At the r2SCAN level, Ac2CoReO6 (P21/c) shows a max. atomic moment of 2.51 Bohr magnetons, a magnetisation μ$_{0M}$ of 0.00 T and a magnetic energy difference ΔE = E$_{other}$ − E$_{FM}$ (lowest-energy other order) of -52 meV per magnetic atom.

According to r²SCAN+rVV10, CsFeWCl7 (P42/mmc) has a max. atomic moment of 3.48 Bohr magnetons, a magnetisation μ$_{0M}$ of 0.00 T and a magnetic energy difference ΔE = E$_{other}$ − E$_{FM}$ (lowest-energy other order) of -84 meV per magnetic atom.

According to r²SCAN+U+rVV10, MoCl$_{5}$ (molybdenum(V) chloride) (P$\bar{1}$) (remark: the magnetic order is undecided) has a max. atomic moment of 0.77 Bohr magnetons, a magnetisation μ$_{0M}$ of 0.08 T and a magnetic energy difference ΔE = E$_{other}$ − E$_{FM}$ (lowest-energy other order) of 0.0 meV per magnetic atom.

At the r2SCAN level, Co$_{2}$Si$_{3}$ (P$\bar{4}$c2) shows a max. atomic moment of 0.51 Bohr magnetons, a magnetisation μ$_{0M}$ of 0.19 T, a magnitude of the spin polarization at the Fermi level of 19 % and a magnetic energy difference ΔE = E$_{other}$ − E$_{FM}$ (lowest-energy other order) of 9 meV per magnetic atom.